Calculated properties

B1 silicon carbide by PET-OMat-S (machine-learned potential) → relative total energy (R3m phase taken as zero) 753.3 meV/atom